Computed values

Calculations on MgPtGe (Pnma, orthorhombic) with r2SCAN meta-GGA yield a calculated bandgap energy of 0.00 eV.